Simulation summary

ZnMn2Te4 (zinc manganese telluride) (Fd-3m)
functional: r2SCAN
magnetic moment: 1.14 μ_B/atom

Ca3ZnGe3 (calcium zinc germanide) (Imm2)
functional: r2SCAN
magnetic moment: 0.00 μ_B/atom